Calculated properties

amorphous InGaZnO4 of low density (4.75 g/cm³), H atom (of a hydroxyl; nearest O at 0.963 and 3.31 Å; its O has Zn at 1.96 Å (which has 4 O), Zn at 2.02 Å (4 O), In at 2.52 Å (5 O)) at interstitial H (charge +1; as a hydroxyl; nearest metals Zn at 2.6 Å, Zn at 2.6 Å and In at 3.1 Å) by LAK on r2SCAN geometries (remark: such values missed their lab check, which had only other elements; a learned potential made the glass) -> quadrupole coupling C_Q of ²H 0.313 MHz, field-gradient asymmetry η 0.03
8-layer WSe<sub>2</sub> slab with the stacking sequence AbA BcB CaC AbA BcB CaC AbA BcB, stacking order: bottom → top, anions: uppercase by r2SCAN+rVV10 (remark: not checked against measurements) -> interlayer binding energy (per interface) 21.99 meV/Å²
gaseous GaMe(nPr), name: methyl(propyl)gallium by ωB97M-V//ωB97X-D3(BJ) -> change in the cation's energy on relaxing from the neutral's geometry -1.12 eV, change in the anion's energy on relaxing from the neutral's geometry -0.41 eV
breaking of the silicon–oxygen bond of SiF<sub>3</sub>-OSiH<sub>3</sub>, a cluster mimicking SiO<sub>2</sub>, by the F⁻ anion with the NH<sub>4</sub>⁺ cation in water, 3 extra explicit H2O, [preassociated etchant] = 1 M, associative mechanism by B3LYP-D4/C-PCM (remark: this method missed its lab check) -> Gibbs energy rise at 25 °C (between the two points that set ωB97M-V's barrier) 31.3 kJ/mol
Rh in Fm-3m, boron displaced off-center from the rhodium lattice site by RPBE (remark: not checked against measurements) -> formation energy relative to that of B's most stable site 1.28 eV
amorphous Si<sub>2</sub>N<sub>2</sub>O surface terminated with 1.7 NH<sub>2</sub>, 3.4 OH and 3.4 NH groups per nm², reaction GeH4 → GeH3* + H* (with the H going to the surface's N or O, opening one of the surface's Si-N bonds), cell footprint 1.18 nm², gas pressure set to 10 Pa by transition-state theory on rev-vdW-DF2//r2SCAN+rVV10 (remark: this method missed its lab check on sticking probabilities; an unconfirmed saddle; its edge-sharing tetrahedra may be unusually reactive; one patch of a glass that a learned potential made; the product can fall back, so it assumes a further step that takes 1 s; the slab has a lower form; with estimated vibrations) -> log10 of the net rate per site in s⁻¹, ignoring competing reactions (150 °C) -15.9, log10 of the net rate per site in s⁻¹, ignoring competing reactions (250 °C) -12.7, log10 of the net rate per site in s⁻¹, ignoring competing reactions (350 °C) -11.5, log10 of the net rate per site in s⁻¹, ignoring competing reactions (450 °C) -11.6
the gas-phase dissociation AlF3(PMe3) → AlF2(PMe3) + F by r2SCAN-D4//ωB97X-D3(BJ) (remark: not checked against measurements) -> bond dissociation energy at 0 K 6.93 eV
amorphous SiO2 with 4.1 OH per nm², reaction O-H* + HfCp2Cl2 → O-Hf(C5H5)2Cl* + HCl (HfCp2Cl2 = dichlorobis(cyclopentadienyl)hafnium) at a full inhibitor layer of (dimethylamino)trimethylsilane (bound by SiMe3(NMe2) + H* → SiC3H9* + C2H7N; 2.8 per nm²), less one molecule per cell,, 1.45 nm² cell by r2SCAN+rVV10 (remark: one patch of a glass that a learned potential made; the slab has a lower form) -> reacting H-Cl distance at the transition state 1.50 Å, reacting Hf-O distance at the transition state 2.20 Å, reacting O-H distance at the transition state 1.28 Å, reacting Hf-Cl distance at the transition state 3.57 Å
3C-SiC in F-43m, Au on C's site, charge +3, no free-carrier scattering, 1e20 defects/cm³ by PBEsol (partly with r2SCAN force constants) + T-matrix and Boltzmann transport (remark: the same calculation in r2SCAN missed its lab check on dopants that give free carriers; the defect's scattering is probably a little low; from a small supercell, whose images affect the defect strongly) -> lattice thermal conductivity at 200 K 175 W/(m K), lattice thermal conductivity at 400 K 129 W/(m K), lattice thermal conductivity at 600 K 100 W/(m K)
bare W(110), C atom (bonded to 3 H and Si; one of 3 alike) of intact adsorbed SiMe3(NMe2), coverage 0.88 per nm² by r2SCAN+rVV10 -> bond length C-H 1.09 Å, bond length C-Si 1.88 Å, height above the adsorbate-free surface's top heavy atom 5.3 Å
amorphous In-Ga-Zn oxide (In:Ga:Zn = 2:2:1), O atom (bonded to 2 In and 1 Ga; 3.28 Å from the defect) at interstitial H (charge +1; as a hydroxyl; nearest metals Ga at 2.4 Å, In at 2.5 Å, Zn at 2.8 Å, Ga at 2.9 Å and In at 3.4 Å) by r2SCAN (remark: such values missed their lab check; a learned potential made the glass; the sign means little, as η is near 1) -> quadrupole coupling C_Q of ¹⁷O -4.38 MHz, field-gradient asymmetry η 0.94
clean copper (111) surface, MoO2Cl2 adsorbed on a full inhibitor layer of acetylacetone (enol) (bound by Hacac → C5H7O2* + ½ H2; 2.7 per nm²), less one molecule per cell,, 1.48 nm² supercell by transition-state theory on r2SCAN+rVV10 (remark: not checked against measurements; with estimated vibrations) -> Arrhenius activation energy of molecular desorption (400 °C) 1.89 eV, log10 of the prefactor of molecular desorption in s⁻¹ (400 °C) 17.4, log10 of the rate constant of molecular desorption in s⁻¹ (250 °C) -0.8, log10 of the rate constant of molecular desorption in s⁻¹ (400 °C) 3.3, log10 of the rate constant of molecular desorption in s⁻¹ (550 °C) 5.9
gas-phase reaction Ru(CH2CHCHCH2)(CO)3 → Ru(CO)3 + CH2CHCHCH2 by r2SCAN+rVV10//PBE0-D3(BJ) (remark: not checked against measurements) -> reaction enthalpy at 298 K 280.2 kJ/mol
WC in P-6m2, cleavage on the (10-10) plane, WC-type structure, cut between atomic planes 1.68 Å apart, with C outermost on one side and W on the other by r2SCAN -> rigid separation energy (at a rigid opening of 1.05 Å) 5.701 J/m², rigid separation energy (at a rigid opening of 1.4 Å) 7.094 J/m², rigid separation energy (at a rigid opening of 1.9 Å) 8.120 J/m², rigid separation energy (at a rigid opening of 2.6 Å) 8.474 J/m², rigid separation energy (at a rigid opening of 3.6 Å) 8.583 J/m², rigid separation energy (rigidly separated, far apart) 8.619 J/m²
otherwise H-covered Si(001)-2×1 with rebonded SB steps, reaction CH3* + H* → CH4(g) (recombinative desorption) at two neighbouring rebonded atoms at a step's foot (Si-CH3 and Si-H), 4.73 nm² cell by HSE06-D3(BJ)//r2SCAN+rVV10 with a ωB97M-V cluster correction (remark: r2SCAN+rVV10 missed its lab check on barriers; a state with two lone dangling bonds may have a lower, spin-polarized form) -> activation barrier 3.37 eV
trifluoroacetylacetone (enol) adsorbed on hydroxylated monoclinic ZrO2(-111), with 4.5 bridging OH per nm², molecularly adsorbed at 0.75 per nm² by rev-vdW-DF2//r2SCAN+rVV10 (remark: not checked against measurements; at best metastable, as a reacted form is lower in r2SCAN+rVV10; a bond of the surface opens) -> adsorption energy (negative if bound) -1.35 eV
Ru7B3 in P63mc, r2SCAN structure by LAK -> product ρλ of resistivity and mean free path (constant mean free path, along a) 17.6 ×10⁻¹⁶ Ω m², product ρλ of resistivity and mean free path (constant mean free path, along c) 11.9 ×10⁻¹⁶ Ω m², product ρλ of resistivity and mean free path (constant mean free path, from the conductivity's mean over directions) 15.2 ×10⁻¹⁶ Ω m²
*CH<sub>2</sub>NH<sub>2</sub> → *CHNH<sub>2</sub> + *H on NiSi<sub>2</sub>(111) (Si-terminated) by r2SCAN+rVV10//rev-vdW-DF2 (remark: the same calculation in rev-vdW-DF2 missed its lab check) -> activation barrier from the adsorbed reactant 1.40 eV
a free-standing (001) film of 6 cation layers cut from polar orthorhombic (Pca21) HfO2, polar axis c, 1×2 cell, with 2 × (OH⁻ added on the positive face and H⁺ added on the negative face), doped with 1 Nb for Hf and 1 N for O per 52 Å² cell, dopants in the outermost cation layer at the polarization's positive face by r2SCAN+rVV10 (remark: this method missed its lab check; includes a lasting rearrangement of the host) -> segregation energy from the film's middle (negative if favorable) -1.242 eV per Nb
Ag in Fm-3m, Sb at a substitutional site by PBEsol + defect scattering theory -> residual resistivity in the dilute limit 6.71 μΩ cm per at.%
HfVSi in P4/nmm, after r2SCAN structural relaxation by PBEsol + Boltzmann transport with a constant mean free path (remark: not checked against measurements) -> transverse orbital magnetoresistance Δρ/ρ (averaged over three axes, with field times mean free path at 100 T nm) 1.3 %, transverse orbital magnetoresistance Δρ/ρ (averaged over three axes, with field times mean free path at 1000 T nm) 30 %, longitudinal orbital magnetoresistance Δρ/ρ (averaged over three axes, with field times mean free path at 100 T nm) 0.35 %, longitudinal orbital magnetoresistance Δρ/ρ (averaged over three axes, with field times mean free path at 1000 T nm) 6.9 %
RuSi in Pm-3m, substitutional Ge impurity at the Si site by r2SCAN -> relaxation volume (216-site supercell) 2.7 Å³, distance from the defect atom to the nearest Ru atom 2.55 Å, Bader charge of the Ge defect atom 0.43 e
Cr3Si-type Mo<sub>3</sub>Si by r2SCAN (remark: not checked against measurements) -> product ρλ of resistivity and mean free path (constant mean free path) 9.61 ×10⁻¹⁶ Ω m²
dissociative attachment process e + BiF<sub>3</sub> → F + BiF<sub>2</sub>⁻ in the gas phase by B2GP-PLYP-D3(BJ)//ωB97X-D3(BJ) (remark: not checked against measurements; a ground state's spin is unsure) -> thermochemical threshold energy at 0 K 2.62 eV
Langmuir–Hinshelwood step SiN(CH<sub>3</sub>)<sub>2</sub>* + H* → HN(CH<sub>3</sub>)<sub>2</sub>* + Si* on Ni/Si-terminated NiSi(111) by harmonic transition-state theory on r2SCAN+rVV10//rev-vdW-DF2 (remark: the same calculation in rev-vdW-DF2 missed its lab check on barriers; the saddle is only one stage's, and another may be higher; a much lower path may exist; DFT didn't follow the whole path) -> log10 of the forward rate constant in s⁻¹ (200 °C, per site at unit coverages) -8.0, log10 of the forward rate constant in s⁻¹ (300 °C, per site at unit coverages) -4.1, log10 of the forward rate constant in s⁻¹ (400 °C, per site at unit coverages) -1.4, log10 of the backward rate constant in s⁻¹ (300 °C, per site at unit coverages) -3.2
the gas-phase reaction SeCl(NHMe) → SeCl + NHMe by PBE0-D3(BJ) -> Se-N distance to the leaving ligand in the reactant 1.776 Å, total Wiberg-Mayer bond order to the leaving ligand 1.10, relaxed force constant of the bond that breaks 352 N/m, Bader charge on the leaving ligand in the reactant -0.29 e, electronic dissociation energy to unrelaxed fragments 279 kJ/mol
amorphous In-Ga-Zn oxide (In:Ga:Zn = 1:3:2), Zn atom (bonded to 3 O; to 4 O without the defect; 3.59 Å from the defect) at an O vacancy holding two H (charge +2; as one H on metal and a hydroxyl; the missing O was bonded to 2 In and 1 Ga; nearest metals Ga at 1.9 Å, In at 2.1 Å, In at 2.2 Å, Ga at 3.2 Å and Ga at 3.2 Å) by HSE06 on r2SCAN geometries (remark: such values missed their lab check; a learned potential made the glass) -> quadrupole coupling C_Q of ⁶⁷Zn 50.6 MHz
Al<sub>2</sub>Lu in Fd-3m, hop of a host Al atom into an adjacent Al vacancy, hop length 2.72 Å, hop vector (0.25, 0, 0.25) in units of the lattice vectors a, b, c by PBEsol (remark: not checked against measurements) -> energy barrier 0.69 eV
gas-phase formation of BBr₂Cl and AlBrCl₂ from BBr₃ and AlCl₃ via ligand exchange by CCSD(T)//ωB97X-D3(BJ) (remark: not checked against measurements) -> reaction enthalpy at 298 K -7.5 kJ/mol
gas-phase reaction Al(dmap)I2 → Al(CH3N(CH2)CH3)I2 + CH3CHO, dmap: 1-dimethylamino-2-propoxide by transition-state theory on CCSD(T)//PBE0-D3(BJ) with Lindemann falloff (remark: the same calculation in ωB97M-V missed its lab check on main-group rates; the saddle lies below the separated products) -> log10 of the rate constant in s⁻¹ (300 °C, in 100 Pa of N2) -10.5
180° DW on (21-30) in wurtzite-type Al<sub>0.583</sub>Ga<sub>0.417</sub>N, IDB* inversion domain boundary, kinks every 2½ unit cells, wall step by motion of these kinks, one realization of random disorder on 216 sites by HSE06 on r2SCAN+rVV10 geometries (remark: not checked against measurements) -> wall energy 325 mJ/m²
the gas-phase dissociative ionization e⁻ + phenol → C6H5O⁺ (SMILES Oc1[c]cccc1) + H + 2 e⁻ by B2GP-PLYP-D3(BJ)//ωB97X-D3(BJ) (remark: this method's mean absolute error is over its lab check's limit) -> thermochemical threshold energy at 0 K 13.29 eV